First-principles data

An In atom (neighbours O at 2.05, 2.06, 2.19, 2.25 and 2.31 Å; nearest metal In at 3.20 Å; 2.76 Å from the defect) at interstitial H (charge +1; as a hydroxyl; nearest metals In at 2.8 Å, In at 2.8 Å, Ga at 2.8 Å, In at 2.9 Å and Ga at 2.9 Å) in amorphous InGaZnO4 of low density (4.75 g/cm³) was studied in DFT-r2SCAN (remark: such values missed their lab check, which had only other elements; a learned potential made the glass), where its quadrupole coupling constant C_Q of ¹¹⁵In equals -327 MHz and its ηQ equals 0.64.